compound & case & functional & remark & result \\
\hline
gaseous titanium tetrachloride (TiCl4) & Cl atom (bonded to Ti; one of 4 alike), molecule in vacuo & RPBE ΔSCF on r2SCAN+rVV10 geometries & - & Cl 2p3/2 binding energy (referenced to the vacuum level, calibrated to one measured line) 205.91 eV; ΔBE(Cl 2p3/2) vs. Cl bonded to H in HCl(g) -1.48 eV \\
Cl–Si(111) (one Si–Cl bond per top-layer atom) & surface Cl atom (bonded to In of the adsorbate; 2.9 Å above the adsorbate-free surface's top heavy atom) beside reacted InMe3 (split into C2H6ClIn (with Cl from the slab, with no bond to the surface) and CH3 (on Si)), adsorbate coverage of 0.87 per nm² & r2SCAN ΔSCF on r2SCAN+rVV10 geometries & its lab check passed, but had no case like this; other products may be lower & Cl 2p3/2 core-level binding energy (CLBE, from the surface's pre-adsorption vacuum level, aligned to one measured peak) 203.08 eV \\
gaseous chlorine monofluoride (ClF) & Cl atom (bonded to F), molecule in vacuo & PBEsol ΔSCF on r2SCAN+rVV10 geometries & - & Cl 2p3/2 binding energy (referenced to the vacuum level, calibrated to one measured line) 209.35 eV; ΔBE(Cl 2p3/2) vs. Cl bonded to H in HCl(g) 1.96 eV \\
bare Ir(111) & Cl atom (bonded to Hf, and to Ir of the surface; one of 3 alike) of intact adsorbed HfCl4, coverage 0.98 per nm² & RPBE ΔSCF on r2SCAN+rVV10 geometries & its lab check passed, but had no case like this & chlorine 2p3/2 electron binding energy below the Fermi level after calibration against a single experimental peak 198.40 eV \\